Simulation summary

DFT (r2SCAN) predicts that Hf2 In1 N1 (P63/mmc) (remark: without scattering by electrons; metallic, and in good metals electrons carry most of the heat; the lattice part leaves out scattering by electrons, so may be too high) has an electronic thermal conductivity LσT at 300 K (Wiedemann–Franz) of 31.00 W/m·K, a κ_lat along the a axis at 300 K from the phonon Boltzmann equation in r2SCAN of 21.70 W/m·K, a b-axis lattice thermal conductivity at 300 K from the Boltzmann transport equation with r2SCAN of 21.70 W/m·K, a c-axis phonon thermal conductivity κph at T = 300 K (Boltzmann transport equation, r²SCAN meta-GGA) of 11.40 W/m·K, an isotopically pure average lattice thermal conductivity at 300 K (r2SCAN, BTE) of 19.33 W/m·K and a maximum directional lattice thermal conductivity at 300 K from the Boltzmann transport equation with r2SCAN of 21.70 W/m·K.

Boltzmann equation in r²SCAN+rVV10 gives As1 Cu1 Ge1 Te1 (R3m) (remark: without scattering by electrons; metallic, and in good metals electrons carry most of the heat; the lattice part leaves out scattering by electrons, so may be too high) a Wiedemann–Franz estimate of the electron thermal conductivity in r2SCAN at 300 K of 15.00 W/m·K, a κL,max/κL,min at 300 K (r2SCAN, BTE) of 1.05, a lattice thermal conductivity along the least conductive direction at 300 K (BTE, r2SCAN) of 12.68 W/m·K and a BTE-calculated mean phonon thermal conductivity κph at 300 K using the r²SCAN functional of 13.09 W/m·K.

Boltzmann equation in r²SCAN gives Hf1 Te4 (P4/mcc) (remark: without scattering by electrons; metallic, and in good metals electrons carry most of the heat; the lattice part leaves out scattering by electrons, so may be too high) a Wiedemann–Franz estimate of the electron thermal conductivity in r2SCAN at 300 K of 9.30 W/m·K, a κL,max/κL,min at 300 K (r2SCAN, BTE) of 1.63, a lattice thermal conductivity along the least conductive direction at 300 K (BTE, r2SCAN) of 2.45 W/m·K, a BTE-calculated mean phonon thermal conductivity κph at 300 K using the r²SCAN functional of 2.97 W/m·K and a r²SCAN κl,avg at T = 300 K and grain size d = 20 nm of 1.13 W/m·K.

Boltzmann equation in r²SCAN gives CuPdS2 (Pmna) (remark: without scattering by electrons; metallic, and in good metals electrons carry most of the heat; the lattice part leaves out scattering by electrons, so may be too high) a Wiedemann–Franz estimate of the electron thermal conductivity in r2SCAN at 300 K of 24.00 W/m·K, a κL,max/κL,min at 300 K (r2SCAN, BTE) of 1.39, a lattice thermal conductivity along the least conductive direction at 300 K (BTE, r2SCAN) of 15.62 W/m·K and a BTE-calculated mean phonon thermal conductivity κph at 300 K using the r²SCAN functional of 18.36 W/m·K.

r²SCAN+rVV10 gives ZrTe4 (P4/mcc) (remark: without scattering by electrons; metallic, and in good metals electrons carry most of the heat; the lattice part leaves out scattering by electrons, so may be too high) a Wiedemann–Franz estimate of the electron thermal conductivity in r2SCAN at 300 K of 8.10 W/m·K, a κ_lat along the a axis at 300 K from the phonon Boltzmann equation in r2SCAN of 3.83 W/m·K, a b-axis lattice thermal conductivity at 300 K from the Boltzmann transport equation with r2SCAN of 3.83 W/m·K, a c-axis phonon thermal conductivity κph at T = 300 K (Boltzmann transport equation, r²SCAN meta-GGA) of 6.26 W/m·K, an isotopically pure average lattice thermal conductivity at 300 K (r2SCAN, BTE) of 4.72 W/m·K and a maximum directional lattice thermal conductivity at 300 K from the Boltzmann transport equation with r2SCAN of 6.26 W/m·K.

DFT (r2SCAN) gives Ge1 S1 Sc2 (R-3m) (remark: without scattering by electrons; metallic, and in good metals electrons carry most of the heat; the lattice part leaves out scattering by electrons, so may be too high) an electronic thermal conductivity LσT at 300 K (Wiedemann–Franz) of 28.00 W/m·K, a κ_lat along the a axis at 300 K from the phonon Boltzmann equation in r2SCAN of 13.76 W/m·K, a b-axis lattice thermal conductivity at 300 K from the Boltzmann transport equation with r2SCAN of 13.76 W/m·K, a c-axis phonon thermal conductivity κph at T = 300 K (Boltzmann transport equation, r²SCAN meta-GGA) of 13.50 W/m·K, an isotopically pure average lattice thermal conductivity at 300 K (r2SCAN, BTE) of 14.22 W/m·K and a maximum directional lattice thermal conductivity at 300 K from the Boltzmann transport equation with r2SCAN of 13.76 W/m·K.

Boltzmann equation in the hybrid HSE06 gives Ga1 Hf2 N1 (P63/mmc) (remark: without scattering by electrons; metallic, and in good metals electrons carry most of the heat; the lattice part leaves out scattering by electrons, so may be too high) a Wiedemann–Franz estimate of the electron thermal conductivity in r2SCAN at 300 K of 33.00 W/m·K, a highest-to-lowest directional ratio of lattice thermal conductivity κl at 300 K obtained by solving the BTE with HSE06 of 1.57, a lowest principal lattice thermal conductivity (LTC) at 300 K from an HSE06 phonon BTE calculation of 10.44 W/m·K and a Tr(κph)/3 at 300 K at the HSE06 level of 14.4 W/m·K.

Boltzmann equation in r²SCAN predicts that Hf1 P2 Sr1 (R-3m) (remark: without scattering by electrons; metallic, and in good metals electrons carry most of the heat; the lattice part leaves out scattering by electrons, so may be too high) has an electronic thermal conductivity at 300 K from the Wiedemann–Franz law (PBEsol) of 23.00 W/m·K, a κL,max/κL,min at 300 K (r2SCAN, BTE) of 1.41, a lattice thermal conductivity along the least conductive direction at 300 K (BTE, r2SCAN) of 6.02 W/m·K and a κl,avg at T = 300 K (r²SCAN) of 7.7 W/m·K.